Calculated properties

formula & system & method & remark & (-2/-3) charge transition level above the Ge VBM [eV] \\
\hline
a Ge vacancy near the interface of GeO2 on Ge(001) & 0.9 Å into the Ge from interface 1, at a site bonded to 2 Ge + 2 O & r2SCAN & one site in one model; one charge is only metastable; includes a wider rearrangement of the stack; not converged with the cell's size; the same calculation in HSE06 missed its lab check & 0.63 \\